DFT results

Q: What does WC give for a sheet of BiVBr$_6$?
A: The magnetization M is 0.2 μB per atom.